{"formula": "Nb2O10TaV", "sg": "Pm", "xc": "PET-OMat-S+D3(BJ) (machine-learned potential)", "remark": "without LO-TO splitting", "highest zone-center phonon [cm-1]": 974}
{"formula": "Au2BaSe2", "sg": "I4/mmm", "xc": "PET-OMAD-S (machine-learned potential)", "remark": "without LO-TO splitting", "highest zone-center phonon [cm-1]": 156}
{"formula": "ordered Hf0.5Zr0.5Se2", "sg": "C2/m", "xc": "PBE+D3(BJ)", "remark": "without LO-TO splitting", "highest zone-center phonon [cm-1]": 238}
{"formula": "BeCd2Se3", "sg": "P3m1", "xc": "DFT-LDA", "remark": "doubtful; without LO-TO splitting", "highest zone-center phonon [cm-1]": 533}
{"formula": "BaZnF4", "sg": "Cmc21", "case": "-0.5% uniaxial strain along [100]", "xc": "DFT (PBEsol)", "remark": "without LO-TO splitting", "highest zone-center phonon [cm-1]": 463}
{"formula": "1T-nickel ditelluride", "case": "(10-10) biaxial strain, ε = +0.75%", "xc": "DFT-LDA", "remark": "without LO-TO splitting", "highest zone-center phonon [cm-1]": 226}
{"formula": "ordered Ge0.75Si0.25", "sg": "P-4m2", "case": "[100]–[001] shear strain: +3%", "xc": "Tersoff (force field)", "remark": "without LO-TO splitting", "highest zone-center phonon [cm-1]": 437}
{"formula": "In2BPSb2", "sg": "P3m1", "xc": "DFT (PBE)", "remark": "without LO-TO splitting", "highest zone-center phonon [cm-1]": 496}
{"formula": "AsGaIn2Sb2", "sg": "P3m1", "xc": "PET-OMat-S (machine-learned potential)", "remark": "without LO-TO splitting", "highest zone-center phonon [cm-1]": 228}
{"formula": "GaMg2P4V", "sg": "I-4", "xc": "DFT (PBEsol)", "remark": "without LO-TO splitting", "highest zone-center phonon [cm-1]": 420}
{"formula": "CO8Si3", "sg": "C2", "xc": "SevenNet-l3i5+D3(BJ) (machine-learned potential)", "remark": "without LO-TO splitting", "highest zone-center phonon [cm-1]": 1142}
{"formula": "ordered IrGe0.25Si0.75", "sg": "R3", "xc": "SevenNet-0 (machine-learned potential)", "remark": "without LO-TO splitting", "highest zone-center phonon [cm-1]": 272}
{"formula": "Bi2STe2", "sg": "R-3m", "case": "(0001) biaxial strain, ε = +2.4%", "xc": "PET-OMAD-S+D3(BJ) (machine-learned potential)", "remark": "without LO-TO splitting", "highest zone-center phonon [cm-1]": 195}
{"formula": "CdI2-type hafnium(IV) selenide", "case": "(0001) biaxial strain, ε_∥ = +1.6%, ε_⊥ = 0", "xc": "optB88-vdW", "remark": "without LO-TO splitting", "highest zone-center phonon [cm-1]": 211}
{"formula": "stannous iodide", "sg": "R-3m", "case": "at the lattice parameters of PbI2", "xc": "rVV10", "remark": "without LO-TO splitting", "highest zone-center phonon [cm-1]": 138}
{"formula": "AlInO3", "sg": "P6_3/mmc", "case": "at 3 gigapascals", "xc": "DFT (PBEsol)", "remark": "without LO-TO splitting", "highest zone-center phonon [cm-1]": 778}